Calculated properties

With HSE06, we obtain for SrCaRh2Sn2 in Imma a formation energy per atom of -0.75 eV/atom.